DFT results

With r²SCAN, we obtain for Cu₂GePdS₄ in I4̄2m a reflectance dip wavelength of 670 nm and a reflectance at the dip of 12 %.
Calculations on Ti2RhCu in I4/mmm with r²SCAN yield a reflectance dip wavelength of 460 nm and a reflectance at the dip of 41 %.
Calculations on La3PTe2 in Immm with r2SCAN+rVV10 yield a reflectance dip wavelength of 730 nm and a reflectance at the dip of 10 %.
Calculations on the Ba-Cu-Au-Ga compound Ba₂CuAu₆Ga in R3̄m with r²SCAN yield a reflectance dip wavelength of 660 nm and a reflectance at the dip of 50 %.
With r2SCAN+U, we obtain for Sr4NiFe3O12 in Im-3m a reflectance dip wavelength of 610 nm and a reflectance at the dip of 19 %.
With r²SCAN, we obtain for the Zr-Ni-Sn compound Zr₂Ni₃Sn₂ in R3m a reflectance dip wavelength of 440 nm and a reflectance at the dip of 44 %.
Calculations on the Sr-Zn-Ga compound Sr₃ZnGa in Cmcm with r2SCAN+rVV10 yield a reflectance dip wavelength of 510 nm and a reflectance at the dip of 53 %.
With r²SCAN, we obtain for LaYIrZn in F-43m a reflectance dip wavelength of 580 nm and a reflectance at the dip of 37 %.
With r²SCAN, we obtain for CaPt₃As (calcium platinum arsenide) in I4mm a reflectance dip wavelength of 520 nm and a reflectance at the dip of 46 %.
With r²SCAN, we obtain for the Ba-Ni-Ru-Ga compound Ba₂NiRuGa₆ in R3̄m a reflectance dip wavelength of 560 nm and a reflectance at the dip of 46 %.
With r²SCAN, we obtain for the Ba-Pd-Pt compound BaPdPt₂ in R3̄m a reflectance dip wavelength of 720 nm and a reflectance at the dip of 51 %.
With r2SCAN+rVV10, we obtain for La₅STe₄ in I4/mmm a reflectance dip wavelength of 480 nm and a reflectance at the dip of 14 %.
With r²SCAN, we obtain for the Sr-Mg-Ga compound SrMgGa in P4/nmm a reflectance dip wavelength of 440 nm and a reflectance at the dip of 45 %.
With r²SCAN, we obtain for CaYAu2 in P4/mmm a reflectance dip wavelength of 480 nm and a reflectance at the dip of 28 %.
Calculations on the Sr-Mg-In compound Sr₅Mg₄In in P4/mmm with r²SCAN yield a reflectance dip wavelength of 660 nm and a reflectance at the dip of 53 %.
Calculations on AsB₂GeTa₄ in P6̄m2 with r²SCAN yield a reflectance dip wavelength of 410 nm and a reflectance at the dip of 42 %.
With r²SCAN, we obtain for the Ca-Mg-Pt-Sn compound CaMgPtSn in Amm2 a reflectance dip wavelength of 480 nm and a reflectance at the dip of 47 %.
With r²SCAN, we obtain for the Y-Sc compound Y₂Sc₃ in I4/mmm a reflectance dip wavelength of 400 nm and a reflectance at the dip of 40 %.
Calculations on the Mg-Pd compound Mg₄Pd₃ in R3̄ with r²SCAN yield a reflectance dip wavelength of 460 nm and a reflectance at the dip of 45 %.
Calculations on the Eu-Ga-Al compound EuGaAl₃ in I4mm with r²SCAN yield a reflectance dip wavelength of 650 nm and a reflectance at the dip of 53 %.
With r²SCAN, we obtain for Y3Ni2B2N3 in I4/mmm a reflectance dip wavelength of 470 nm and a reflectance at the dip of 28 %.
With r²SCAN, we obtain for the Y-Mg-Cu compound YMgCu₄ in F4̄3m a reflectance dip wavelength of 410 nm and a reflectance at the dip of 48 %.
Calculations on the Sc-Zr-Ni compound Sc₅ZrNi₆ in Cmmm with r²SCAN yield a reflectance dip wavelength of 560 nm and a reflectance at the dip of 35 %.
With r²SCAN, we obtain for the Hf-Ta-Pt compound Hf₂TaPt₉ in P4/mmm a reflectance dip wavelength of 540 nm and a reflectance at the dip of 52 %.